Simulation summary

At the GGA-PBEsol level, PbHfO2S (space group P4/mmm) (at 2.5 GPa) shows a relative volume change of -1.935 %. According to GGA-PBEsol, ordered W0.5Mo0.5N (space group P-6m2) (ε_biax = -2.4% in the (0001) plane) has a volume per atom of 9.6 Å3/atom. According to GGA-PBEsol, ordered PbSe0.5Te0.5 (space group Pmc2_1) has a lattice parameter a of 4.439 angstrom, a unit-cell parameter b of 4.440 angstrom, a unit-cell parameter c of 12.70 angstrom, a crystal density of 8.240 g cm⁻³, a mean NN distance of 3.032 angstrom and a shortest Te nearest-neighbour distance of 3.112 angstrom. According to GGA-PBE, Fe2 Sn1 (space group Cmmm) (remark: doubtful: it includes the strain energy of another functional's geometry) has a heat of formation of 0.49 eV per atom.